{"compound": "4H-silicon carbide", "system": "molybdenum on the carbon site, polytype 4H, h site, charge q = +2, relaxed off-site into a configuration resembling Mo_i–V_C, free-carrier scattering omitted, defect density 1e20/cm³, directional average", "method": "r2SCAN + T-matrix and Boltzmann transport", "remark": "this method missed its lab check on dopants that give free carriers; the defect's scattering is probably a little low", "phonon thermal conductivity kph at 300 K for a Casimir length of 20 nm [W/m-K]": 20.2, "phonon thermal conductivity kph at 300 K for a Casimir length of 100 nm [W/m-K]": 35.7, "phonon thermal conductivity kph at 300 K for a Casimir length of 1000 nm [W/m-K]": 54.5}